Computed values

CdSe (P4_2/mnm, #136), +2.4% shear strain between [110] and [001] by GGA-PBEsol -> energy relative to the unstrained cell 0.598 meV/atom, shear stress 0.271 GPa
Al2InB2As5 (R3m, #160), +1.12% shear strain between [11-20] and [0001] by r2SCAN meta-GGA -> energy relative to the unstrained cell 0.333 meV/atom, shear stress 0.472 GPa